[DD-PBE0 on HSE06 geometries] monoclinic ZrO2 (P21/c), Cl on O's site next to Si on Zr's site, charge 0, spin 1/2, on the O site with 3 Zr at a mean 2.09 Å, about C1 symmetry, nucleus: Cl with 1 Si at 2.35 Å, 2 Zr at 2.54 Å and 1 O at 2.70 Å, part of the defect, 2.54 Å from the atom with the most spin (remark: this charge is never the stable one): CQ(³⁵Cl) = -20.7 MHz, Voronoi spin population of the atom = 0.009 electrons